We ran r²SCAN on monoclinic TiAlNb2C4 (010) in C2/m (d_slab = 7.7 Å) and found that its surface energy is 3.33 J/m².

We ran r²SCAN on the (110) surface of Tl2S2Te in Cmc21 (5.9 Å film) and found that its surface energy is 0.17 J/m².

When monoclinic Ca2Zn3In (010) in Cm (d_slab = 6.8 Å) is calculated with r²SCAN, the surface energy is 0.95 J/m².

When tetragonal ZrNbGa (100) in I4/mmm (d_slab = 7.6 Å) is calculated with SevenNet-0 (machine-learned potential), the surface energy is 1.85 J/m².

We ran GGA-PBEsol on monoclinic Cs4PtO4 (010) in C2/m (d_slab = 13.2 Å) and found that its surface energy is 0.44 J/m².

We ran LDA on orthorhombic Cu2SiSe3 (010) in Imm2 (d_slab = 11.5 Å) (remark: doubtful: it includes the strain energy of another functional's geometry) and found that its surface energy is 0.39 J/m².

We ran r²SCAN on hexagonal BaCaAs2 (11-20) in P-6m2 (d_slab = 7.1 Å) and found that its surface energy is 0.81 J/m².

We ran BEEF-vdW on hexagonal La2Ni2GeSi (11-20) in P-6m2 (d_slab = 6.1 Å) (remark: doubtful: it includes the strain energy of another functional's geometry) and found that its surface energy is 1.32 J/m².

When tetragonal Sr2NiH5 (100) in I4mm (d_slab = 10.3 Å) is calculated with HSE06 (remark: doubtful: it includes the strain energy of another functional's geometry), the surface energy is 0.70 J/m².

We ran GGA-PBEsol on rhombohedral MnPt2Sn4 (0001) in R-3m (d_slab = 9.1 Å) and found that its surface energy is 0.68 J/m².

We ran SevenNet-0 (machine-learned potential) on tetragonal RhCo2Pt (100) in I-4m2 (d_slab = 7.4 Å) and found that its surface energy is 2.19 J/m².

We ran PET-MAD-S 1.6 (machine-learned potential) on tetragonal Sc3PdGa2 (101) in P4/mmm (d_slab = 6.3 Å) and found that its surface energy is 1.46 J/m².

We ran LDA on the (100) surface of Ga2BAs2Sb in Imm2 (9.7 Å film) (remark: doubtful: it includes the strain energy of another functional's geometry) and found that its surface energy is 0.87 J/m².

When rhombohedral AcOH (10-10) in R-3m (d_slab = 7.2 Å) is calculated with HSE06 (remark: doubtful: it includes the strain energy of another functional's geometry), the surface energy is 1.01 J/m².

When rhombohedral Ni3Ag3Sn2 (11-20) in R-3m (d_slab = 10.9 Å) is calculated with HSE06 (remark: doubtful: it includes the strain energy of another functional's geometry), the surface energy is 1.02 J/m².

When orthorhombic VNiSi (010) in Pnma (d_slab = 3.5 Å) is calculated with GGA-PBEsol, the surface energy is 2.67 J/m².